| Compound | Space group | Functional | Result | experimental value |
|---|---|---|---|---|
| CoP2 (cobalt diphosphide) | P2_1/c | r²SCAN shifted to the HSE06 gap | refractive index for 589 nm light polarised parallel to the b-axis 4.99; refractive index at 589 nm in a direction 28° from the a axis 5.00; refractive index n for 589 nm light polarised at 52° to the c axis 5.49 | - |
| NaVOF4 | P2_1/c | r²SCAN shifted to the HSE06 gap | refractive index n for 589 nm light polarised at 19° to the c axis 1.60; refractive index at 589 nm in a direction 30° from the a axis 1.68; refractive index for 589 nm light polarised parallel to the b-axis 1.70 | - |
| BaLu2F8 | C2/m | r²SCAN shifted to the HSE06 gap | refractive index n for 589 nm light polarised at 40° to the c axis 1.56; refractive index at 589 nm in a direction 31° from the a axis 1.57; refractive index for 589 nm light polarised parallel to the b-axis 1.58 | - |
| Li6Np2O7 | P-1 | r²SCAN shifted to the HSE06 gap | refractive index n for 589 nm light polarised at 25° to the c axis 1.77; refractive index at 589 nm in a direction 24° from the a axis 1.89; 589 nm refractive index along an indicatrix axis inclined at 9° to b 1.94 | - |
| PdGaTeO6 | C2/c | r²SCAN shifted to the HSE06 gap | refractive index at 589 nm in a direction 23° from the a axis 3.27; refractive index for 589 nm light polarised parallel to the b-axis 3.66; refractive index n for 589 nm light polarised at 21° to the c axis 4.22 | - |
| ordered CrSe1.5S0.5 | P3m1 | r²SCAN+rVV10 shifted to the HSE06 gap | ordinary index no at 589 nm (E ⊥ c) 4.22; c-axis refractive index at 589 nm 3.88 | - |
| TlSbH2Cl8 | P-1 | r²SCAN+rVV10 shifted to the HSE06 gap | refractive index at 589 nm in a direction 17° from the a axis 1.82; principal refractive index at 589 nm approximately along b* 1.84; refractive index n for 589 nm light polarised at 8° to the c axis 1.90 | - |
| Cs2PdI2Br2 | Pmm2 | r²SCAN+rVV10 shifted to the HSE06 gap | refractive index na at 589 nm 1.71; refractive index for 589 nm light polarised parallel to the b-axis 2.07; c-axis refractive index at 589 nm 2.05 | - |
| Ga2Te3 (gallium(III) telluride) | Imm2 | r²SCAN+rVV10 shifted to the HSE06 gap | refractive index na at 589 nm 3.19; refractive index for 589 nm light polarised parallel to the b-axis 3.62; c-axis refractive index at 589 nm 3.76 | - |
| CsNaLaCl5 | C2/c | r²SCAN+rVV10 shifted to the HSE06 gap | refractive index n for 589 nm light polarised at 8° to the c axis 1.60; refractive index nearly perpendicular to (100) at a wavelength of 589 nm 1.63; refractive index for 589 nm light polarised parallel to the b-axis 1.63 | - |
| RbCu(CO3)2 | R-3 | r²SCAN shifted to the HSE06 gap | ordinary index no at 589 nm (E ⊥ c) 4.85; c-axis refractive index at 589 nm 2.80 | - |
| Ra4NpN5 | I4 | r²SCAN shifted to the HSE06 gap | ordinary index no at 589 nm (E ⊥ c) 2.96; c-axis refractive index at 589 nm 2.68 | - |
| Ca3V2O8 (calcium orthovanadate) | C2/m | r²SCAN shifted to the HSE06 gap | refractive index at 589 nm in a direction 13° from the a axis 1.98; refractive index for 589 nm light polarised parallel to the b-axis 2.03; refractive index n for 589 nm light polarised at 12° to the c axis 2.05 | Ca3V2O8 (II, trigonal, R3c): refractive index 1.8277 (at 2720 nm, in the basal plane, 295 K) |
| RbUPuO6 | C2/m | r²SCAN shifted to the HSE06 gap | refractive index n for 589 nm light polarised at 21° to the c axis 2.07; refractive index at 589 nm in a direction 14° from the a axis 2.14; refractive index for 589 nm light polarised parallel to the b-axis 2.30 | - |
| Rb2KNpO5 | Immm | r²SCAN shifted to the HSE06 gap + SOC | refractive index na at 589 nm 1.89; refractive index for 589 nm light polarised parallel to the b-axis 1.87; c-axis refractive index at 589 nm 1.89 | - |
| Sr2B5O9(OH)·H2O | P1 | r²SCAN shifted to the HSE06 gap | refractive index n for 589 nm light polarised at 45° to the c axis 1.60; refractive index n for 589 nm light polarised at 46° to the c axis 1.61; 589 nm refractive index along an indicatrix axis inclined at 4° to b 1.63 | - |
| KNa2GaO3 | Pnma | r²SCAN shifted to the HSE06 gap | refractive index na at 589 nm 1.67; refractive index for 589 nm light polarised parallel to the b-axis 1.68; c-axis refractive index at 589 nm 1.69 | - |
| Cs3NdDy2Te6 | C2/m | r²SCAN+rVV10 shifted to the HSE06 gap | refractive index at 589 nm normal to the ab plane 2.62; refractive index for 589 nm light polarised parallel to the b-axis 2.85; refractive index na at 589 nm 2.85 | - |
| Mg2GeBr6 | P-31m | r²SCAN+rVV10 shifted to the HSE06 gap | ordinary index no at 589 nm (E ⊥ c) 2.15; c-axis refractive index at 589 nm 2.08 | - |
| CsMgFe2Cl8 | P-1 | r²SCAN+U+rVV10 shifted to the HSE06 gap | refractive index at 589 nm in a direction 30° from the a axis 1.81; 589 nm refractive index along an indicatrix axis inclined at 28° to b 1.84; refractive index n for 589 nm light polarised at 40° to the c axis 1.86 | - |
| HgSO4 | Pmn21 | r²SCAN shifted to the HSE06 gap | refractive index na at 589 nm 1.93; refractive index for 589 nm light polarised parallel to the b-axis 1.84; c-axis refractive index at 589 nm 1.86 | refractive index 1.81 (at 589 nm, middle principal value) |
| K2Sc2PuS6 | C2/m | r²SCAN+rVV10 shifted to the HSE06 gap | refractive index at 589 nm normal to the ab plane 2.16; refractive index at 589 nm in a direction 30° from the a axis 2.52; 589 nm refractive index along an indicatrix axis inclined at 30° to b 2.74 | - |
| Sr3GeH2 | Cmcm | r²SCAN+rVV10 shifted to the HSE06 gap | refractive index na at 589 nm 2.71; refractive index for 589 nm light polarised parallel to the b-axis 4.46; c-axis refractive index at 589 nm 2.71 | - |
| K2PdICl3 | Amm2 | r²SCAN+rVV10 shifted to the HSE06 gap | refractive index na at 589 nm 1.71; refractive index for 589 nm light polarised parallel to the b-axis 2.04; c-axis refractive index at 589 nm 2.14 | - |
| langasite-type La3Zn3Ge2SbO14 | - | r²SCAN shifted to the HSE06 gap | ordinary index no at 589 nm (E ⊥ c) 1.90; c-axis refractive index at 589 nm 1.91 | - |
| C13H19N3O2 | P2_1 | r²SCAN+rVV10 shifted to the HSE06 gap | refractive index at 589 nm in a direction 4° from the a axis 1.60; refractive index n for 589 nm light polarised almost normal to the a–b plane 1.65; refractive index for 589 nm light polarised parallel to the b-axis 1.72 | - |
| AgPaVS4 | Imma | r²SCAN shifted to the HSE06 gap | refractive index na at 589 nm 3.15; refractive index for 589 nm light polarised parallel to the b-axis 3.25; c-axis refractive index at 589 nm 3.56 | - |
| C14H16AlNS2 | P-1 | r²SCAN+rVV10 shifted to the HSE06 gap | refractive index at 589 nm in a direction 41° from the a axis 1.63; 589 nm refractive index along an indicatrix axis inclined at 48° to b 1.94; refractive index n for 589 nm light polarised at 22° to the c axis 2.23 | - |
| ordered Rb0.5Li0.5LuO2 | Cmcm | r²SCAN shifted to the HSE06 gap | refractive index na at 589 nm 1.91; refractive index for 589 nm light polarised parallel to the b-axis 1.88; c-axis refractive index at 589 nm 1.89 | - |
| Cs4BeSb2 | R-3m | r²SCAN+rVV10 shifted to the HSE06 gap | ordinary index no at 589 nm (E ⊥ c) 2.59; c-axis refractive index at 589 nm 3.33 | - |
| RbSiAsS4 | P2_1/m | r²SCAN+rVV10 shifted to the HSE06 gap | c-axis refractive index at 589 nm 2.28; refractive index n at 589 nm for polarisation normal to (100) 2.41; refractive index for 589 nm light polarised parallel to the b-axis 2.46 | - |
| BiCdSe2Br | C2/m | r²SCAN shifted to the HSE06 gap + SOC | refractive index n for 589 nm light polarised at 35° to the c axis 3.37; refractive index at 589 nm in a direction 35° from the a axis 4.21; refractive index for 589 nm light polarised parallel to the b-axis 4.70 | - |